Relaxed structures from a DFT study of C on Si's site near the interface of nitrided SiO2 on the polar faces of 4H-SiC

They can include metastable forms and reference structures, such as a clean host or a free molecule. Learned potentials proposed many of the starting structures, and made any amorphous part.

A periodic cell (C84H3N13O62Si121, charge -2), relaxed in r2SCAN:
283
Lattice="11.0972 0 0 -0.4268 11.089 0 -0.4669 -0.38 26.8402" pbc="T T T"
C 7.988 0.707 0.542
C 2.028 2.065 0.716
C 3.287 7.29 0.692
C 0.209 7.952 0.68
C 10.131 2.945 0.797
C 6.339 6.52 0.755
N 5.007 1.383 0.919
C 1.218 5.063 0.862
N 8.376 8.791 0.882
N 5.407 9.57 0.862
N 2.452 10.255 0.939
N 10.546 10.976 0.894
N 7.095 3.614 0.968
N 4.195 4.29 0.97
N 9.251 5.829 1
Si 9.73 1.14 1.311
Si 5.027 7.857 1.283
Si 1.996 8.555 1.331
Si 10.048 9.293 1.296
Si 7.105 10.012 1.257
Si 1.579 0.329 1.365
Si 6.682 1.909 1.352
Si 3.76 2.594 1.366
Si 0.765 3.338 1.429
Si 8.778 4.142 1.433
Si 5.843 4.782 1.441
Si 2.946 5.519 1.431
Si 8.049 7.08 1.403
Si 4.141 10.763 1.364
Si -0.157 6.255 1.465
C 1.581 0.384 3.247
C 9.685 1.14 3.209
C 6.712 1.864 3.238
C 4.996 7.778 3.195
C 1.996 8.502 3.223
C 10.128 9.244 3.204
C 7.131 10.035 3.18
C 4.146 10.74 3.245
C 3.716 2.598 3.256
C 0.748 3.341 3.289
C 8.833 4.095 3.294
C 5.857 4.835 3.301
C 2.885 5.569 3.293
C -0.117 6.294 3.311
C 7.981 7.063 3.273
Si 8.84 10.493 3.848
Si 6.281 0.147 3.88
Si 3.291 0.876 3.895
Si 0.303 1.611 3.887
Si 8.409 2.361 3.892
Si 5.429 3.096 3.905
Si 2.456 3.835 3.919
Si 10.549 4.568 3.925
Si 7.558 5.335 3.927
Si 4.585 6.069 3.912
Si 1.593 6.792 3.911
Si 9.692 7.544 3.908
Si 6.702 8.304 3.864
Si 3.713 9.012 3.867
Si 0.725 9.744 3.875
C 8.84 10.488 5.746
C 6.283 0.147 5.773
C 3.296 0.881 5.78
C 0.303 1.615 5.77
C 8.414 2.361 5.777
C 5.436 3.103 5.787
C 2.451 3.842 5.794
C 10.55 4.576 5.795
C 7.559 5.333 5.801
C 4.583 6.072 5.794
C 1.591 6.797 5.793
C 9.691 7.543 5.786
C 6.699 8.291 5.766
C 3.716 9.011 5.766
C 0.731 9.742 5.762
Si 1.586 0.377 6.399
Si 9.692 1.12 6.394
Si 6.711 1.869 6.423
Si 3.731 2.608 6.419
Si 0.738 3.342 6.414
Si 8.836 4.093 6.414
Si 5.854 4.833 6.434
Si 2.878 5.571 6.426
Si -0.125 6.309 6.415
Si 7.982 7.058 6.427
Si 4.998 7.793 6.428
Si 2.012 8.52 6.424
Si 10.122 9.265 6.412
Si 7.134 10.008 6.411
Si 4.15 10.738 6.413
C 1.59 0.373 8.263
C 9.692 1.118 8.26
C 6.711 1.875 8.304
C 3.738 2.614 8.286
C 0.738 3.346 8.281
C 8.83 4.101 8.279
C 5.85 4.835 8.316
C 2.88 5.572 8.296
C -0.13 6.315 8.28
C 7.985 7.055 8.309
C 4.998 7.79 8.311
C 2.013 8.52 8.305
C 10.124 9.27 8.289
C 7.134 10.006 8.295
C 4.153 10.739 8.295
Si -0.114 -0.093 8.93
Si 7.993 0.64 8.941
Si 5 1.377 8.947
Si 2.037 2.086 8.899
Si 10.099 2.849 8.875
Si 7.134 3.605 8.948
Si 1.166 5.103 8.904
Si 9.272 5.818 8.945
Si 2.444 10.246 8.947
Si 4.143 4.337 8.967
Si 6.277 6.562 8.965
Si 3.29 7.292 8.975
Si 0.298 8.03 8.951
Si 8.421 8.784 8.951
Si 5.43 9.507 8.959
C 2.041 2.057 10.737
C 10.09 2.851 10.718
C -0.123 -0.074 10.8
C 7.993 0.648 10.831
C 4.997 1.38 10.835
C 7.141 3.613 10.836
C 1.165 5.11 10.76
C 9.274 5.816 10.84
C 0.282 8.014 10.829
C 8.436 8.795 10.824
C 2.462 10.238 10.819
C 4.143 4.339 10.871
C 6.281 6.565 10.858
C 3.275 7.291 10.864
C 5.433 9.499 10.854
Si 0.749 3.325 11.163
Si 9.72 1.152 11.439
Si 6.703 1.884 11.45
Si 1.577 0.301 11.527
Si 3.682 2.596 11.47
Si 8.873 4.08 11.451
Si 5.863 4.839 11.495
Si 2.84 5.571 11.509
Si -0.114 6.295 11.503
Si 8.008 7.083 11.458
Si 4.972 7.772 11.515
Si 1.946 8.557 11.505
Si 10.187 9.312 11.495
Si 7.151 10.005 11.467
Si 4.146 10.734 11.467
C 0.746 3.31 12.887
C 0.734 9.809 13.236
C 9.739 1.186 13.338
C 6.692 1.896 13.316
C 8.035 7.113 13.325
C 1.573 0.283 13.439
C 3.662 2.6 13.381
C 8.907 4.066 13.366
C 5.902 4.854 13.406
C 2.805 5.56 13.448
C 4.932 7.76 13.44
C 1.85 8.627 13.365
C 10.288 9.374 13.376
C 7.171 10.02 13.355
C 4.154 10.723 13.356
C -0.123 6.264 13.451
Si 6.282 0.16 13.947
Si 0.393 1.785 13.901
Si 8.42 2.37 13.935
Si 2.209 3.755 13.905
Si -0.358 4.381 13.917
Si 7.68 5.369 13.933
Si 3.291 0.839 14.014
Si 5.413 3.131 13.989
Si 9.759 7.662 14.009
Si 6.7 8.293 13.985
Si 3.599 9.031 13.971
Si 8.913 10.555 13.973
Si 4.536 5.994 14.068
Si 1.531 6.835 14.125
C 0.744 3.288 15.204
O 7.952 5.483 15.547
H 6.713 8.284 15.467
O 3.652 0.959 15.634
O 8.392 2.205 15.578
O 3.44 8.989 15.592
O 8.595 10.762 15.603
N 6.327 0.408 15.694
O 4.542 5.677 15.71
N 9.572 7.794 15.726
N 5.376 3.099 15.753
N 1.578 6.854 15.897
Si 7.949 0.755 16.196
Si 5.069 1.451 16.281
H 0.73 3.27 16.293
N 0.772 9.551 16.338
Si 9.024 6.329 16.433
Si 2.078 8.537 16.401
Si 4.995 4.483 16.73
O 10.362 5.388 16.673
Si -0.565 8.764 16.877
Si 0.598 6.226 17.191
O 6.098 5.145 17.735
O 7.931 0.858 17.785
O 3.894 3.9 17.824
O 8.236 6.713 17.77
O 4.935 1.503 17.907
O -0.095 7.524 17.895
O 2.74 8.232 17.875
O 9.582 9.53 17.996
Si 6.88 6.318 18.519
O 1.169 5.568 18.611
Si 3.978 2.548 18.723
O 5.977 7.655 18.704
O 0.285 0.533 18.813
O 2.514 1.899 18.913
Si 7.63 0.394 19.287
Si 9.967 10.412 19.269
Si 2.526 8.762 19.358
O 2.112 10.329 19.372
O 6.071 10.313 19.357
Si 1.74 0.633 19.512
Si 5.564 8.808 19.76
O 9.027 -0.117 19.883
O 7.417 5.778 19.947
Si 0.678 6.344 19.985
O 7.338 1.744 20.137
O 10.137 6.168 20.148
O 1.464 7.783 20.124
O 3.986 8.75 20.073
O 4.568 2.779 20.211
O -0.418 9.762 20.623
Si 8.79 5.5 20.755
O 8.897 3.871 20.898
O 1.451 0.805 21.126
O 6.28 8.412 21.157
Si 7.868 2.698 21.343
O 1.179 5.614 21.377
Si 5.083 2.598 21.721
Si 0.212 10.666 21.828
O 6.496 3.376 21.908
O 5.404 1.059 22.15
O 8.552 6.132 22.223
O 7.638 10.376 22.197
O 8.586 1.817 22.507
Si 6.62 9.177 22.517
O 3.944 3.103 22.741
O 10.55 0.111 22.778
O 1.246 9.9 22.823
Si 8.983 0.328 23.004
Si 1.274 5.771 22.968
O 5.316 9.799 23.238
O 2.33 6.908 23.433
Si 5.279 0.223 23.526
Si 7.717 6.587 23.501
O 7.308 8.136 23.504
O 1.805 4.372 23.564
O 6.388 5.674 23.671
O -0.111 6.13 23.719
O 3.725 0.201 23.898
Si 3.162 3.654 24.029
Si 2.03 10.344 24.17
O 8.647 0.019 24.581
O 4.575 7.301 24.673
O 6.151 0.856 24.762
O 4.187 4.664 24.771
Si 5.282 5.847 24.824
O 8.626 6.502 24.817
Si 2.977 7.504 24.778
O 2.559 9.038 24.939
O 1.507 0.12 25.145
O 2.639 2.524 25.064
Si 10.127 6.045 25.086
O -0.059 2.145 25.21
O 8.267 2.374 25.348
Si 7.608 0.865 25.508
O 10 4.461 25.456
Si 1.419 1.645 25.686
Si 9.735 2.908 25.821
O 2.529 6.684 26.115
O -0.29 7.147 26.107
O 6.113 5.861 26.203
H 0.799 4.689 26.613

A periodic cell (C84H3N13O62Si121, charge -2), relaxed in r2SCAN:
283
Lattice="11.0972 0 0 -0.4268 11.089 0 -0.4669 -0.38 26.8402" pbc="T T T"
C 7.987 0.692 0.546
C 2.031 2.054 0.71
C 3.292 7.286 0.7
C 0.212 7.938 0.688
C 10.13 2.935 0.795
C 6.343 6.507 0.763
N 5.009 1.366 0.928
C 1.217 5.05 0.86
N 8.379 8.775 0.891
N 5.41 9.555 0.871
N 2.454 10.239 0.941
N 10.547 10.961 0.896
N 7.098 3.597 0.974
N 4.199 4.274 0.972
N 9.252 5.814 1.008
Si 9.732 1.126 1.313
Si 5.032 7.843 1.296
Si 1.998 8.541 1.345
Si 10.05 9.278 1.306
Si 7.108 9.996 1.267
Si 1.582 0.315 1.365
Si 6.684 1.891 1.364
Si 3.763 2.578 1.372
Si 0.767 3.324 1.43
Si 8.779 4.126 1.443
Si 5.846 4.765 1.447
Si 2.948 5.506 1.429
Si 8.052 7.065 1.415
Si 4.144 10.747 1.373
Si -0.156 6.24 1.472
C 1.585 0.366 3.25
C 9.689 1.121 3.213
C 6.716 1.842 3.248
C 5.001 7.759 3.204
C 1.999 8.484 3.234
C 10.133 9.226 3.212
C 7.135 10.016 3.189
C 3.719 2.577 3.262
C 0.752 3.321 3.291
C 8.837 4.075 3.304
C 5.862 4.814 3.307
C 2.889 5.551 3.292
C -0.113 6.274 3.317
C 7.987 7.043 3.283
C 4.149 10.72 3.254
Si 6.283 0.125 3.893
Si 3.294 0.855 3.905
Si 0.307 1.591 3.895
Si 8.414 2.338 3.903
Si 5.432 3.075 3.914
Si 2.46 3.814 3.922
Si 10.554 4.547 3.933
Si 7.563 5.315 3.937
Si 4.59 6.048 3.918
Si 1.598 6.772 3.918
Si 9.698 7.524 3.918
Si 6.708 8.284 3.874
Si 3.718 8.992 3.878
Si 0.729 9.725 3.886
Si 8.845 10.473 3.858
C 6.285 0.119 5.787
C 3.299 0.854 5.792
C 0.309 1.588 5.78
C 8.42 2.333 5.788
C 5.439 3.075 5.796
C 2.457 3.814 5.797
C 10.558 4.549 5.804
C 7.566 5.308 5.809
C 4.59 6.046 5.797
C 1.599 6.771 5.799
C 9.699 7.519 5.796
C 6.707 8.266 5.773
C 3.723 8.986 5.775
C 0.737 9.718 5.775
C 8.846 10.462 5.757
Si 1.591 0.35 6.417
Si 9.699 1.091 6.411
Si 6.715 1.841 6.434
Si 3.733 2.58 6.431
Si 0.747 3.315 6.424
Si 8.843 4.066 6.422
Si 5.86 4.806 6.44
Si 2.886 5.542 6.429
Si -0.116 6.284 6.424
Si 7.99 7.034 6.437
Si 5.008 7.767 6.433
Si 2.021 8.494 6.436
Si 10.129 9.24 6.428
Si 7.14 9.98 6.425
Si 4.151 10.709 6.433
C 1.595 0.339 8.285
C 9.7 1.084 8.28
C 6.715 1.841 8.313
C 3.737 2.578 8.302
C 0.75 3.312 8.294
C 8.838 4.07 8.284
C 5.857 4.8 8.319
C 2.892 5.535 8.294
C -0.117 6.285 8.286
C 7.996 7.029 8.319
C 5.013 7.759 8.31
C 2.027 8.487 8.316
C 10.135 9.239 8.309
C 7.142 9.975 8.309
C 4.152 10.703 8.319
Si 2.039 2.045 8.923
Si 10.106 2.819 8.883
Si 1.179 5.073 8.909
Si 9.284 5.788 8.948
Si 7.997 0.607 8.958
Si 5.005 1.342 8.96
Si 7.142 3.572 8.954
Si 4.152 4.3 8.973
Si 6.286 6.527 8.965
Si 3.311 7.251 8.972
Si 0.317 7.999 8.967
Si 8.431 8.758 8.972
Si 5.438 9.474 8.977
Si 2.439 10.209 8.985
Si -0.531 10.961 8.959
C 10.098 2.821 10.72
C -0.109 -0.118 10.846
C 7.994 0.616 10.843
C 4.996 1.341 10.841
C 2.037 2.021 10.782
C 7.149 3.575 10.839
C 1.184 5.082 10.761
C 9.29 5.785 10.835
C 6.296 6.52 10.85
C 3.315 7.233 10.845
C 0.313 7.992 10.842
C 4.154 4.287 10.875
C 8.442 8.768 10.857
C 5.439 9.466 10.87
C 2.43 10.198 10.877
Si 0.742 3.311 11.181
Si 9.71 1.131 11.461
Si 6.701 1.849 11.461
Si 3.694 2.553 11.495
Si 8.88 4.052 11.452
Si 5.873 4.797 11.498
Si 2.865 5.52 11.52
Si -0.098 6.269 11.505
Si 8.013 7.038 11.454
Si 5.004 7.728 11.523
Si 2.011 8.457 11.545
Si 10.171 9.254 11.516
Si 7.152 9.987 11.527
Si 4.141 10.699 11.488
Si 1.57 0.324 11.585
C 0.737 3.327 12.899
C 9.712 1.22 13.329
C 6.668 1.867 13.324
C 8.04 7.062 13.304
C 2.091 8.352 13.322
C 3.641 2.523 13.4
C 8.906 4.054 13.361
C 5.906 4.802 13.409
C -0.101 6.245 13.447
C 5.029 7.705 13.443
C 10.206 9.326 13.379
C 7.166 10.026 13.404
C 4.129 10.689 13.359
C 2.849 5.448 13.462
C 1.424 0.312 13.616
Si 0.328 1.842 13.932
Si 8.39 2.362 13.918
Si 2.213 3.705 13.914
Si -0.36 4.395 13.912
Si 7.676 5.335 13.922
Si 9.742 7.621 13.934
Si 3.675 8.942 13.898
Si 6.256 0.125 13.962
Si 5.391 3.086 13.998
Si 1.614 6.768 14.039
Si 6.749 8.278 13.992
Si 3.24 0.767 14.052
Si 4.568 5.959 14.064
Si 9.036 10.605 14.062
C 0.005 10.29 14.342
C 0.717 3.307 15.216
O 7.953 5.442 15.545
H 6.737 8.222 15.474
O 3.456 9.055 15.528
O 8.352 2.212 15.562
N 9.441 7.809 15.641
N 0.479 9.638 15.643
N 6.269 0.411 15.718
O 3.589 0.928 15.674
O 4.577 5.688 15.72
O 8.521 10.754 15.663
N 5.33 3.084 15.77
N 1.609 6.959 15.82
Si 1.95 8.704 16.037
Si 7.889 0.779 16.197
Si 5.007 1.441 16.305
H 0.693 3.298 16.305
Si 9.01 6.331 16.388
O 10.409 5.499 16.634
Si 10.353 8.883 16.642
Si 5.016 4.491 16.734
Si 0.612 6.399 17.104
O 2.209 8.95 17.637
O 6.142 5.148 17.731
O -0.05 7.787 17.659
O 7.886 0.962 17.782
O 8.311 6.686 17.776
O 4.848 1.513 17.936
O 3.923 3.961 17.864
O 9.613 9.7 17.863
O 1.159 5.778 18.542
Si 6.936 6.316 18.503
O 6.102 7.693 18.653
O 0.388 0.575 18.752
Si 3.992 2.621 18.777
O 2.497 2.083 19.08
Si 2.418 9.006 19.205
Si 10.011 10.498 19.192
Si 7.648 0.453 19.273
O 6.115 10.348 19.32
Si 1.725 0.801 19.639
O 3.954 8.732 19.611
Si 5.547 8.848 19.631
O 2.197 10.547 19.672
O 9.078 -0.035 19.822
O 7.449 5.797 19.949
Si 0.697 6.48 19.957
O 1.451 7.935 19.985
O 10.157 6.255 20.115
O 7.361 1.781 20.155
O 4.665 2.841 20.232
O -0.405 9.811 20.544
Si 8.835 5.529 20.737
O 8.963 3.896 20.875
O 6.023 8.473 21.135
O 1.229 0.958 21.2
Si 7.934 2.726 21.345
O 1.22 5.779 21.344
Si 5.163 2.636 21.745
Si 0.148 10.681 21.817
O 6.579 3.407 21.947
O 7.523 10.413 22.099
O 5.464 1.091 22.168
O 8.588 6.125 22.216
O 8.66 1.812 22.48
Si 6.518 9.207 22.465
O 10.456 -0.069 22.808
O 4.016 3.124 22.764
O 1.253 9.95 22.765
Si 1.303 5.827 22.949
Si 8.909 0.286 22.968
O 5.287 9.834 23.303
O 2.351 6.953 23.445
O 7.293 8.154 23.371
Si 5.265 0.271 23.548
O 1.851 4.401 23.457
Si 7.726 6.616 23.465
O 6.4 5.705 23.674
O -0.085 6.127 23.72
O 3.695 0.275 23.844
Si 3.179 3.688 24.011
Si 2.024 10.389 24.124
O 8.529 -0.022 24.532
O 4.596 7.338 24.693
O 6.095 0.907 24.809
O 4.176 4.714 24.77
Si 5.294 5.877 24.829
O 8.645 6.583 24.779
Si 2.998 7.556 24.787
O 2.582 9.095 24.896
O 2.618 2.578 25.049
O 1.498 0.152 25.108
Si 10.124 6.06 25.075
O -0.059 2.174 25.204
O 8.272 2.347 25.339
O 9.949 4.476 25.439
Si 7.574 0.86 25.514
Si 1.42 1.669 25.675
Si 9.725 2.915 25.818
O 2.528 6.739 26.116
O -0.286 7.138 26.113
O 6.125 5.862 26.208
H 0.791 4.678 26.609

A periodic cell (C84H3N13O62Si121, charge -1, net moment 1 μB), relaxed in r2SCAN:
283
Lattice="11.0972 0 0 -0.4268 11.089 0 -0.4669 -0.38 26.8402" pbc="T T T"
C 7.988 0.707 0.543
C 2.028 2.064 0.717
C 3.287 7.29 0.691
C 0.209 7.952 0.68
C 10.131 2.944 0.797
C 6.34 6.519 0.754
N 5.007 1.383 0.922
C 1.218 5.063 0.864
N 8.376 8.791 0.884
N 5.407 9.571 0.864
N 2.452 10.255 0.942
N 10.546 10.976 0.897
N 7.096 3.614 0.971
N 4.195 4.29 0.973
N 9.251 5.828 1.003
Si 9.73 1.14 1.308
Si 6.683 1.908 1.35
Si 5.028 7.857 1.279
Si 1.996 8.555 1.328
Si 10.048 9.293 1.293
Si 7.105 10.013 1.253
Si 1.579 0.329 1.362
Si 3.759 2.594 1.363
Si 0.765 3.337 1.426
Si 8.778 4.141 1.43
Si 5.843 4.782 1.438
Si 2.946 5.519 1.428
Si 8.05 7.08 1.401
Si 4.141 10.763 1.361
Si -0.156 6.255 1.463
C 1.581 0.384 3.248
C 9.686 1.14 3.211
C 6.712 1.863 3.24
C 4.996 7.778 3.196
C 1.995 8.502 3.224
C 10.128 9.244 3.206
C 7.131 10.035 3.182
C 4.146 10.739 3.247
C 3.716 2.598 3.258
C 0.748 3.341 3.291
C 8.833 4.095 3.296
C 5.858 4.835 3.302
C 2.885 5.569 3.294
C -0.117 6.294 3.313
C 7.981 7.063 3.275
Si 8.84 10.493 3.844
Si 6.28 0.147 3.877
Si 3.291 0.876 3.891
Si 0.302 1.611 3.884
Si 8.409 2.36 3.889
Si 5.429 3.096 3.901
Si 2.456 3.835 3.914
Si 10.549 4.568 3.921
Si 7.559 5.335 3.923
Si 4.586 6.069 3.908
Si 1.593 6.792 3.907
Si 9.692 7.544 3.904
Si 6.702 8.304 3.86
Si 3.714 9.012 3.863
Si 0.725 9.744 3.871
C 8.84 10.488 5.748
C 6.282 0.147 5.776
C 3.296 0.882 5.782
C 0.303 1.615 5.772
C 8.415 2.36 5.779
C 5.437 3.103 5.788
C 2.451 3.842 5.795
C 10.55 4.577 5.797
C 7.559 5.333 5.802
C 4.583 6.072 5.794
C 1.59 6.797 5.794
C 9.691 7.543 5.788
C 6.698 8.29 5.768
C 3.716 9.011 5.768
C 0.731 9.743 5.765
Si 1.586 0.378 6.392
Si 9.692 1.119 6.391
Si 6.711 1.869 6.418
Si 3.732 2.609 6.412
Si 0.738 3.344 6.407
Si 8.836 4.093 6.409
Si 5.855 4.833 6.428
Si 2.878 5.571 6.42
Si -0.125 6.31 6.41
Si 7.982 7.058 6.421
Si 4.998 7.793 6.422
Si 2.012 8.52 6.418
Si 10.121 9.265 6.405
Si 7.133 10.007 6.406
Si 4.148 10.738 6.41
C 1.59 0.376 8.265
C 9.693 1.117 8.265
C 6.711 1.874 8.305
C 3.739 2.616 8.286
C 0.738 3.348 8.283
C 8.83 4.1 8.28
C 5.851 4.835 8.316
C 2.88 5.573 8.297
C -0.13 6.316 8.283
C 7.984 7.056 8.312
C 4.997 7.789 8.313
C 2.011 8.52 8.308
C 10.124 9.27 8.292
C 7.133 10.006 8.297
C 4.151 10.738 8.301
Si -0.113 -0.094 8.922
Si 7.992 0.64 8.936
Si 5.002 1.378 8.942
Si 2.039 2.092 8.881
Si 10.098 2.849 8.87
Si 7.135 3.605 8.944
Si 1.166 5.105 8.899
Si 9.271 5.817 8.94
Si 0.297 8.03 8.943
Si 8.419 8.784 8.941
Si 2.441 10.246 8.94
Si 4.146 4.339 8.96
Si 6.277 6.561 8.96
Si 3.291 7.292 8.965
Si 5.429 9.507 8.954
C 2.048 2.081 10.732
C 10.09 2.849 10.717
C -0.105 -0.083 10.812
C 7.995 0.647 10.831
C 4.997 1.38 10.834
C 7.141 3.612 10.836
C 1.165 5.115 10.759
C 9.274 5.815 10.84
C 0.284 8.024 10.838
C 8.427 8.793 10.829
C 2.441 10.242 10.832
C 4.145 4.343 10.87
C 6.28 6.565 10.857
C 3.279 7.289 10.871
C 5.429 9.499 10.854
Si 0.739 3.34 11.162
Si 9.719 1.153 11.438
Si 6.705 1.885 11.449
Si 1.598 0.391 11.469
Si 3.698 2.607 11.47
Si 8.871 4.078 11.45
Si 5.866 4.839 11.496
Si 2.84 5.564 11.513
Si -0.117 6.291 11.504
Si 8.003 7.072 11.458
Si 4.981 7.773 11.518
Si 1.974 8.528 11.479
Si 10.143 9.296 11.465
Si 7.142 10.011 11.469
Si 4.148 10.736 11.466
C 0.746 3.301 12.886
C 9.736 1.183 13.335
C 6.691 1.895 13.315
C 8.034 7.11 13.322
C 1.57 0.244 13.425
C 3.66 2.595 13.378
C 8.906 4.062 13.367
C 5.901 4.852 13.407
C 2.804 5.558 13.449
C 4.931 7.759 13.44
C 1.832 8.654 13.364
C 10.318 9.375 13.377
C 7.174 10.017 13.355
C 4.161 10.722 13.353
C -0.123 6.254 13.45
C 0.734 9.797 13.522
Si 0.38 1.78 13.899
Si 8.415 2.369 13.937
Si 2.208 3.748 13.908
Si -0.363 4.37 13.921
Si 7.68 5.365 13.937
Si 6.287 0.163 13.952
Si 3.306 0.833 14.011
Si 5.415 3.129 13.996
Si 9.758 7.644 14.008
Si 6.701 8.29 13.991
Si 3.61 9.036 13.969
Si 8.906 10.561 13.977
Si 4.537 5.989 14.076
Si 1.523 6.822 14.132
C 0.746 3.266 15.204
O 7.954 5.486 15.546
H 6.711 8.281 15.471
O 3.648 0.954 15.628
O 8.394 2.199 15.577
O 3.432 8.98 15.581
O 8.595 10.759 15.601
N 6.324 0.407 15.694
O 4.538 5.673 15.711
N 9.563 7.806 15.714
N 5.372 3.096 15.754
N 1.579 6.856 15.891
Si 7.947 0.753 16.205
Si 5.065 1.449 16.287
H 0.731 3.24 16.292
N 0.768 9.552 16.298
Si 9.021 6.338 16.435
Si 2.075 8.537 16.404
Si 4.997 4.483 16.74
O 10.364 5.399 16.657
Si -0.571 8.777 16.868
Si 0.597 6.232 17.194
O 6.107 5.15 17.729
O 7.929 0.857 17.788
O 3.897 3.899 17.827
O 8.233 6.729 17.765
O 4.927 1.5 17.907
O -0.095 7.541 17.875
O 2.727 8.24 17.873
O 9.589 9.548 17.983
Si 6.881 6.324 18.524
O 1.166 5.577 18.607
Si 3.976 2.548 18.734
O 5.972 7.657 18.702
O 0.283 0.54 18.812
O 2.51 1.903 18.912
Si 7.625 0.393 19.295
Si 9.968 10.418 19.271
Si 2.52 8.766 19.365
O 2.104 10.331 19.36
O 6.065 10.314 19.35
Si 1.736 0.638 19.517
Si 5.562 8.81 19.762
O 9.023 -0.126 19.881
O 7.425 5.781 19.943
Si 0.682 6.338 19.999
O 7.34 1.746 20.137
O 10.141 6.166 20.143
O 1.459 7.781 20.12
O 3.982 8.751 20.068
O 4.57 2.777 20.215
O -0.414 9.762 20.618
Si 8.795 5.499 20.758
O 8.899 3.87 20.893
O 1.451 0.804 21.128
O 6.279 8.414 21.155
Si 7.87 2.699 21.345
O 1.187 5.608 21.381
Si 5.087 2.599 21.728
Si 0.211 10.663 21.83
O 6.498 3.38 21.907
O 5.409 1.06 22.152
O 8.556 6.131 22.223
O 7.632 10.381 22.194
O 8.588 1.819 22.508
Si 6.62 9.179 22.517
O 3.946 3.103 22.744
O 10.547 0.107 22.775
O 1.245 9.896 22.823
Si 8.981 0.328 23.003
Si 1.28 5.768 22.975
O 5.313 9.797 23.238
O 2.338 6.905 23.434
Si 5.277 0.221 23.527
Si 7.72 6.588 23.5
O 7.313 8.138 23.499
O 1.807 4.368 23.571
O 6.39 5.676 23.671
O -0.107 6.13 23.72
O 3.722 0.201 23.894
Si 3.166 3.652 24.034
Si 2.03 10.342 24.17
O 8.646 0.018 24.581
O 4.579 7.302 24.684
O 6.148 0.853 24.765
O 4.19 4.663 24.776
Si 5.286 5.846 24.825
O 8.628 6.505 24.817
Si 2.981 7.504 24.78
O 2.559 9.037 24.941
O 1.507 0.118 25.146
O 2.643 2.522 25.069
Si 10.128 6.046 25.085
O -0.058 2.145 25.21
O 8.266 2.374 25.35
Si 7.606 0.865 25.505
O 10 4.463 25.459
Si 1.42 1.644 25.683
Si 9.735 2.909 25.818
O 2.527 6.683 26.117
O -0.289 7.146 26.109
O 6.119 5.856 26.205
H 0.798 4.689 26.614
